optB88-vdW//rev-vdW-DF2 run on CH2C(CH)CH2 adsorbed on Al/Cu-terminated η2-CuAl(001) (axes b < c < a) (remark: the same calculation in rev-vdW-DF2 missed its lab check) finished: formation energy referenced to gas-phase CH₄ and H₂ = 3.26 eV